stannite CuZn2InS4 [I-42m, no. 121] by PBEsol+D3(BJ) -> lowest zone-centre optic mode frequency (negative when imaginary) 65.32 cm⁻¹